First-principles data

With r²SCAN+rVV10 with HSE06 band edges, we obtain for substitutional nitrogen on the sulfur site in PtP2S6 (space group C2) (site 4c at 0.24 -0.0 0.76) (remark: further charges may be stable) an unpaired electron count at charge 0 of 1 and an unpaired electron count at charge -1 of 0.00. Calculations on Mg on Al's site in Al4SnSe7 (space group Pc) (site 2a at 0.5 0.07 0.0) with r²SCAN+rVV10 with HSE06 band edges yield an unpaired electron count at charge +1 of 0.00, an unpaired electron count at charge 0 of 1 and an unpaired electron count at charge -1 of 0.00.